DFT results

[GGA-PBEsol] tetragonal calcium disilicide, on the lattice of LaSi2: mean distance to the nearest neighbour = 2.594 Å, mean distance from the Ca site to its 12 nearest neighbours = 3.204 Å
[GGA-PBE] ordered TiGe₀.₅Si₁.₅ (#21), +2.4% uniaxial strain along [001], other dimensions held: mean distance to the nearest neighbour = 2.572 Å, shortest distance from Ge to its first shell of neighbours = 2.580 Å, longest distance from Ge to its first shell of neighbours = 2.900 Å